* sublimation 1/2 Al2(C4H11N2)2(Me)4(s) → AlC6H17N2(g) (C4H11N2 has SMILES CC(C)(C)N[NH-]), molecular crystal, space group Pca21, 4 formula units per primitive cell, hypothetical packing copied from the Ga analogue, an ordered model of a disordered crystal: PBE0-D4//rev-vdW-DF2 (remark: the same calculation in rev-vdW-DF2 missed its lab check on differences between like compounds) static sublimation energy (no vibrations) 153.6 kJ/mol, sublimation enthalpy at 298 K (estimated as the static energy minus 2RT) 148.6 kJ/mol
* sublimation 2 Cu(O2CtBu)(s) → Cu2C10H18O4(g), chain polymer in P-1, Z(primitive) = 10: rev-vdW-DF2 (remark: this method missed its lab check on differences between like compounds; this functional's sublimation energies depend on the pseudopotentials) static sublimation energy (no vibrations) 144.9 kJ/mol, sublimation enthalpy at 298 K (estimated as the static energy minus 2RT) 140.0 kJ/mol